First-principles data

Sn4Fe [I4/mmm]
functional: r2SCAN meta-GGA
mean Bader effective charge QB of Fe: -0.05 e
mean Bader effective charge QB of Sn: 0.01 e